DFT results

monoclinic Ga2O3, (V_{O} + Li_{Ga}) complex, charge +1, spin 1/2, on the Ga site with 4 O at a mean 1.84 Å and the O site with 3 Ga at a mean 1.91 Å, about C1 symmetry, nucleus: Li with 3 O at 1.76 to 1.87 Å, part of the defect, 1.87 Å from the atom with the most spin / DFT-HSE06 / ⁷Li A-tensor eigenvalue with the smallest absolute value: 2.47 MHz / ⁷Li A-tensor eigenvalue with the second-largest absolute value: -6.68 MHz / ⁷Li A-tensor eigenvalue with the largest absolute value: -7.63 MHz